Computed values

Rb2Na2Li2SbP (Pm) / GGA-PBEsol / average Li-site bond length (first coordination sphere): 2.396 Å
Li3POSe3 (Cm, no. 8) / r2SCAN meta-GGA / average Li-site bond length (first coordination sphere): 2.524 Å
Ba2Li4Sn2SeS5Te2 (Cm, no. 8) / GGA-PBEsol / average Li-site bond length (first coordination sphere): 2.765 Å